DFT results

formula	symmetry	functional	remark	result
La8CuGa2	C2/m	r²SCAN	-	width of the energy range where the principal components of Re ε differ in sign 0.00 eV; average interband contribution to Im(ε) in the 800–2500 nm range 54
wurtz-stannite Cu$_{2}$MnSe$_{4}$Si	-	r²SCAN	-	m$_{e}$* 0.71 m_0
Ni15Al4Sb	P4/mmm	r²SCAN	metallic, and in good metals electrons carry most of the heat	ratio of bulk to shear moduli (K/G) 1.99; compressional wave velocity 6.38 km/s; sound velocity v$_{T}$ (shear mode) 3.50 km/s; average sound speed v$_{avg}$ 3.90 km/s; Debye temp. 518 K; minimal lattice thermal conductivity (k$_{min}$) 1.5 W/(m·K)
Cs2CaMnCl6	Fm-3m	HSE	-	theoretical lowest direct bandgap 5.75 eV
Al$_{2}$SrTe$_{4}$	P4/nbm	r²SCAN+rVV10	-	energy separation ΔE to the next valence band 0.00 eV
AlErGe	Cmcm	r²SCAN	-	L* value 77; CIELAB red-green coordinate a* 3; CIELAB b* -1; CIELAB chroma C* 4
Sc4GeSiC	Cmcm	r²SCAN	-	principal EFG component V$_{zz}$ at the C site 1.08 ×10²¹ V/m²; carbon electric field gradient (EFG) asymmetry parameter 0.00
CuMn$_{7}$O$_{48}$P$_{12}$	P1	r²SCAN+U	-	⟨V$_{Bader}$⟩(Cu) 7.5 Å^3; ⟨V$_{Bader}$⟩(Mn) 6.5 Å^3; ⟨V$_{Bader}$⟩(P) 2.8 Å^3; ⟨V$_{Bader}$⟩(O) 14.4 Å^3
AlEu$_{2}$O$_{7}$Sb	Imma	r²SCAN	-	europium 5d occupation number per atom 1.1; europium 5d band centre (filled states only, valence band top at zero) -3.47 eV; europium 4f occupation number per atom 6.2; europium 4f band centre (filled states only, valence band top at zero) -1.22 eV; aluminum 3p occupation number per atom 0.7; aluminum 3p band centre (filled states only, valence band top at zero) -3.91 eV
CCo$_{2}$Pr$_{2}$Si	Immm	r²SCAN	-	Im ε$_{inter}$ at ħω = 3 eV 8.5; Im ε$_{inter}$ at ħω = 5 eV 9.5
Mg$_{3}$Rh$_{3}$Zn	Cmmm	r²SCAN	-	theoretical band gap E$_{g}$ 0.00 eV
C$_{2}$CuK	P4$_{2}$/mmc	r²SCAN	-	energy separation ΔE to the next valence band 0.00 eV
TaMoNi6	Pmm2	r²SCAN	-	PDOS(E$_{F}$) of tantalum 5d orbitals per eV per atom of Ta 0.37; PDOS(E$_{F}$) of molybdenum 4d orbitals per eV per atom of Mo 1.17; PDOS(E$_{F}$) of nickel 3d orbitals per eV per atom of Ni 0.51
F$_{4}$FeSr	I4/mcm	HSE	-	highest Fe on-site moment magnitude within atom-centered spheres 3.46 μB
C$_{9}$H$_{21}$Cl$_{2}$N$_{3}$OPt	P-1	r²SCAN+rVV10 shifted to the HSE06 gap	-	589 nm refractive index for polarization 30° off the c-axis 1.66; index of refraction at 35° to the b-axis for a wavelength of 589 nm 1.71; refractive index at 589 nm in a direction 44° from the a axis 1.76
B$_{3}$RhW$_{3}$	Cmcm	r²SCAN	-	Im ε$_{inter}$ at ħω = 3 eV 17; Im ε$_{inter}$ at ħω = 5 eV 13